First-principles data

[r²SCAN+rVV10] clean (111) surface of Cu2O, ligand transfer O* + NbF5 → O-NbF4* + F*, which hands F to a top Cu atom (originally bonded to 1 O), cell area 1.24 nm²: d(F–Cu) of the new bond in the product = 1.81 Å, d(Nb–O) of the new bond in the product = 1.79 Å